Computed values

Q: What does WC give for lithium cuprate (Li₂CuO₂) (Immm)?
A: The calculated E_gap is 0.00 eV.

Task: estimate the GGA-PBEsol result for Cr3GaO (Pm-3m) (at 15 GPa).
Answer: minimum optical phonon frequency ω_min at the Γ point (imaginary modes negative) 76.69 1/cm

Q: What does GGA-PBEsol give for Hg4S2SeTe (P3m1) (remark: doubtful)?
A: The mean atomic volume is 28.6 Å³/atom.

Q: What does GGA-PBE give for AlGa₂N₃ (P3m1)?
A: The heat of formation is -0.74 eV per atom.